Calculated properties

## Si(100)-(2×1), with one F on each dimer atom, etch step (*Si)2(*SiF)Si• + HBr(g) → (*Si)2(*SiF)SiBr + H(g) (the dangling bond taking Br from HBr), 1.18 nm² cell
transition-state theory on HSE06-D3(BJ)//r2SCAN+rVV10 with a ωB97M-V cluster correction results
remark: r2SCAN+rVV10 missed its lab check on barriers; semilocal DFT tends to lower or remove radicals' barriers
log10 of the rate of crossing the barrier in s⁻¹ (from the gas at 1 Torr, per free site, 25 °C): -3.8
log10 of the rate of crossing the barrier in s⁻¹ (from the gas at 1 Torr, per free site, 250 °C): -0.4
log10 of the rate of crossing the barrier in s⁻¹ (from the gas at 1 Torr, per free site, 600 °C): 1.6
log10 of the rate constant of crossing the barrier in s⁻¹ (from the adsorbed state, 25 °C): 1.1
log10 of the rate constant of crossing the barrier in s⁻¹ (from the adsorbed state, 250 °C): 6.4
log10 of the rate constant of crossing the barrier in s⁻¹ (from the adsorbed state, 600 °C): 9.2

## α-cristobalite SiO2(101) with 4.9 single silanols per nm², reaction O-H* + MoOCl4 → O-MoOCl3* + HCl (first ligand exchange), 1.63 nm² cell
transition-state theory on rev-vdW-DF2//r2SCAN+rVV10 results
remark: r2SCAN+rVV10 missed its lab check on barriers; the products lie above the transition state
log10 of the rate of crossing the barrier in s⁻¹ (from the gas at 1 Torr, per free site, 100 °C): 4.2
log10 of the rate of crossing the barrier in s⁻¹ (from the gas at 1 Torr, per free site, 200 °C): 3.4
log10 of the rate of crossing the barrier in s⁻¹ (from the gas at 1 Torr, per free site, 300 °C): 2.9
log10 of the rate of crossing the barrier in s⁻¹ (from the gas at 1 Torr, per free site, 400 °C): 2.6
log10 of the rate constant of crossing the barrier in s⁻¹ (from the adsorbed state, 100 °C): 7.4
log10 of the rate constant of crossing the barrier in s⁻¹ (from the adsorbed state, 200 °C): 8.6

## Si0.5Ge0.5(100)-(2×1), with one Cl on each dimer atom, etch step (*Ge)(*Si)SiCl2 + HCl(g) → (*Ge)SiCl3 + *SiH (HCl breaking the Si-Si back bond; once the site has reacted with 1 Cl2), 1.22 nm² cell
transition-state theory on RPBE//r2SCAN+rVV10 results
remark: r2SCAN+rVV10 missed its lab check on barriers; includes the strain of a crowded layer; one random arrangement of the alloy
log10 of the rate of crossing the barrier in s⁻¹ (from the gas at 1 Torr, per free site, 25 °C): -35.2
log10 of the rate of crossing the barrier in s⁻¹ (from the gas at 1 Torr, per free site, 250 °C): -19.0
log10 of the rate of crossing the barrier in s⁻¹ (from the gas at 1 Torr, per free site, 600 °C): -10.3

## β-Si3N4(0001) with 6.0 F and 6.0 NH per nm², ligand transfer F* + SiCl4 → Cl* + SiFCl3, which hands Cl to a top Si atom (originally bonded to 3 N and 1 F), 1.50 nm² cell
transition-state theory on r2SCAN+rVV10 results
remark: this method missed its lab check on barriers
log10 of the rate of crossing the barrier in s⁻¹ (from the gas at 1 Torr, per free site, 150 °C): -23.7
log10 of the rate of crossing the barrier in s⁻¹ (from the gas at 1 Torr, per free site, 250 °C): -19.0
log10 of the rate of crossing the barrier in s⁻¹ (from the gas at 1 Torr, per free site, 350 °C): -15.7
log10 of the rate constant of crossing the barrier in s⁻¹ (from the adsorbed state, 150 °C): -16.7
log10 of the rate constant of crossing the barrier in s⁻¹ (from the adsorbed state, 250 °C): -11.3
log10 of the rate constant of crossing the barrier in s⁻¹ (from the adsorbed state, 350 °C): -7.6